DFT results

| Crystal | System | Theory | net number of unpaired spins at a separation of 1.8 Å | net number of unpaired spins at a separation of 2 Å |
|---|---|---|---|---|
| Ca–Ni pair (neutral atoms, isolated) | lowest electronic state found, unrestricted calculation | scalar-relativistic r2SCAN | 0.00 | 0.00 |